DFT results

An O atom (bonded to 3 In and 1 Zn; 3.33 Å from the defect) at interstitial H (charge -1; as H on metal; nearest metals In at 1.8 Å, In at 2.0 Å, In at 3.3 Å, Zn at 3.4 Å and Ga at 3.4 Å) in low-density amorphous InGaZnO4 (5.53 g/cm³) was studied in LAK on r2SCAN geometries (remark: such values missed their lab check; a learned potential made the glass; usually not the lowest form at this charge), where its quadrupole coupling C_Q of ¹⁷O equals 3.50 MHz.